HCl/anatase-TiO₂(001) (coverage 3.1 nm⁻², clean starting surface), 1.28 nm^2 surface supercell by r2SCAN+rVV10 (remark: a rebuilt layer, which a real surface needn't reach; the starting surface has a lower form) -> mean net Bader charge before modification, lifted surface O atoms bonded to 2 added H atoms -1.10 e, mean Bader charge of lifted surface O bonded to 2 H from the added atoms, after modification -1.22 e, d_avg of uncleaved oxygen–titanium back bonds before the surface is modified (surface O subsequently raised and coordinated by 2 added H) 1.742 Å, average length of the remaining back bonds to Ti on the modified surface, for lifted surface O binding 2 added H 2.102 Å
antiferrodistortive SrTiO₃, Au_Ti, charge -2, spin 1/2, about C1 symmetry, nucleus: Au with 6 O at 2.09 to 2.33 Å, part of the defect and with the most spin by r2SCAN on HSE06 geometries (remark: transition-metal guests' couplings missed their lab check; this charge is never the stable one; some of the distortion may be the host's own; the orbital term is left out, and may be large) -> isotropic hyperfine parameter a for ¹⁹⁷Au -161 MHz, dipolar part T of the ¹⁹⁷Au hyperfine coupling (A∥ = a_iso + 2T) -23.5 MHz
gas-phase ion-pair formation e⁻ + CoCp(vtms) → CoCp⁻ + SiMe3(vinyl)⁺ + e⁻, vtms: vinyltrimethylsilane by B2GP-PLYP-D3(BJ)//ωB97X-D3(BJ) (remark: not checked against measurements; spin-contaminated; a structure keeps a stray imaginary mode) -> thermochemical threshold E_th(0 K) 9.87 eV
a-GeO₂, one NH3 molecule, at one cell's bottleneck, in a ring of 11 Ge and 11 O atoms, centred 1.67 Å from the nearest atom of the undisturbed glass, closest contact H to O 2.16 Å by transition-state theory on r2SCAN+rVV10 (remark: not checked against measurements; a learned potential made the glass; a lower path may be missing; uncertain by an order of magnitude or more; a real film may be far more permeable) -> log10(P in mol/m/s/Pa) for the given cell, dilute-gas regime, 200 °C -15.1, log10(P in mol/m/s/Pa) for the given cell, dilute-gas regime, 400 °C -15.0